First-principles data

compound & symmetry & system & functional & remark & result \\
\hline
GeSiO4 & Cc & +1.6% biaxial strain parallel to (001) & revPBE & - & energy difference ΔE with respect to the unstrained lattice 1.944 meV atom⁻¹; mean in-plane normal stress in the tension-positive convention 1.223 GPa \\
Nb3Mo2CN4 & Amm2 & +0.75% biaxial strain parallel to (001) & SevenNet-0 (machine-learned potential) & - & energy difference ΔE with respect to the unstrained lattice 2.262 meV atom⁻¹; mean in-plane normal stress in the tension-positive convention 4.389 GPa \\
Ga3AlP2As2 & Cm & uniaxial strain ε = -1.5% along [001] & PBE+D3(BJ) & - & energy difference ΔE with respect to the unstrained lattice 1.798 meV atom⁻¹; uniaxial stress σ (positive in tension) -1.768 GPa \\
tetragonal rutile SnO2 & - & shear strain of +1.5% between the [100] and [001] directions & DFT-LDA & doubtful: it includes the strain energy of another functional's geometry & energy difference ΔE with respect to the unstrained lattice 0.664 meV atom⁻¹ \\
TiSiC2 & P6_3mc & +3% biaxial strain parallel to (0001) & DFT (PBE) & - & energy difference ΔE with respect to the unstrained lattice 20.36 meV atom⁻¹; mean in-plane normal stress in the tension-positive convention 9.028 GPa \\
Li4CaN2 & I4_1/amd & +2.4% biaxial strain parallel to (001) & SevenNet-l3i5 (machine-learned potential) & - & energy difference ΔE with respect to the unstrained lattice 5.734 meV atom⁻¹; mean in-plane normal stress in the tension-positive convention 2.808 GPa \\
SiGe2N4 & P21/m & +2% biaxial strain in the (010) plane & PET-OMat-S (machine-learned potential) & - & energy difference ΔE with respect to the unstrained lattice 12.52 meV atom⁻¹; mean in-plane normal stress in the tension-positive convention 8.172 GPa \\
WSSe & - & 2D sheet, isotropic in-plane strain of +0.8% & GFN1-xTB (tight binding) & - & energy difference ΔE with respect to the unstrained lattice 1.574 meV atom⁻¹; average in-plane stress (tensile positive) 1.012 N/m \\